Computed values

Formula & Space group & Method & Formation energy [eV/atom] \\
\hline
CaZn2P2 & P-3m1 & LAK & -0.85 \\